Calculated properties

compound	space group	method	result
tetragonal LaPdCuP2	I-4m2	DFT (r2SCAN)	plasma frequency 3.20 eV; root-mean-square Fermi velocity 4.46 ×10⁵ m/s; product of resistivity and mean free path 25.5 ×10⁻¹⁶ Ω m²; minimum plasma energy ħω_p 3.14 eV; largest principal value of ω_p 3.23 eV; resistivity–mean free path product along the best axis 22.7 ×10⁻¹⁶ Ω m²
cubic MgIn3	Pm-3m	DFT (r2SCAN)	plasma frequency 8.95 eV; root-mean-square Fermi velocity 15.0 ×10⁵ m/s; product of resistivity and mean free path 9.47 ×10⁻¹⁶ Ω m²
Y3AgAl3Ge2	P-62m	DFT (r2SCAN)	plasma frequency 3.31 eV; root-mean-square Fermi velocity 4.73 ×10⁵ m/s; product of resistivity and mean free path 22.2 ×10⁻¹⁶ Ω m²; minimum plasma energy ħω_p 2.65 eV; largest principal value of ω_p 3.59 eV; resistivity–mean free path product along the best axis 19.1 ×10⁻¹⁶ Ω m²
ZrNi4Zn3	Pmma	DFT (r2SCAN)	plasma frequency 3.34 eV; root-mean-square Fermi velocity 4.05 ×10⁵ m/s; product of resistivity and mean free path 19.5 ×10⁻¹⁶ Ω m²; minimum plasma energy ħω_p 2.04 eV; largest principal value of ω_p 3.84 eV; resistivity–mean free path product along the best axis 15.3 ×10⁻¹⁶ Ω m²